monoclinic RbC2N3 (P2_1/c, no. 14) was studied in DFT (r2SCAN), where its formation energy from the elements equals -0.25 eV/atom.

SrPtZn11 (C2/m) was studied in DFT (r2SCAN), where its formation energy from the elements equals -0.24 eV/atom.

monoclinic Sc3AuGe3 (C2/m, no. 12) was studied in DFT (r2SCAN), where its formation energy from the elements equals -0.80 eV/atom.

Within DFT (r2SCAN), tetragonal HfZrZn (I4mm, no. 107) is found to have a formation energy from the elements of -0.20 eV/atom.